Computed values

## Mo3Si (Pm-3n), free-standing [100] NW (diameter 0.96 nm), Mo18Si6 per period, 24 atoms in total
PBEsol on rescaled r2SCAN geometries results
largest atomic magnetic moment: 0.19 μB
lowest atomic magnetic moment (negative if opposed to the largest): -0.02 μB
net sum of the atomic magnetic moments (per 24-atom cell): 1.11 μB